Calculated properties

According to MS-B86bl, HgSiS (Pmn21) (remark: doubtful: it relaxed to a cell whose proportions differ from the given one's by over 8%) has a theoretical band gap of 0.11 eV.